DFT results

triclinic RbAuSiH6 (P1) | r²SCAN | electron density-of-states effective mass 1.6 m_e | effective density of states in the conduction band at 300 K 4.9e+19 cm^-3 | E_CB2 − E_CB1 0.53 eV | effective mass of holes 6.2 m_e | hole density-of-states effective mass 10 m_e | effective valence band density of states (300 K) 8.3e+20 cm^-3
monoclinic Tl2MnNp2Se6 (C2/m) | r2SCAN+rVV10 | electron density-of-states effective mass 7.4 m_e | effective density of states in the conduction band at 300 K 5e+20 cm^-3 | ΔE to next CB (same spin) 0.00 eV | effective mass of holes 1.8 m_e | hole density-of-states effective mass 3.4 m_e | effective valence band density of states (300 K) 1.6e+20 cm^-3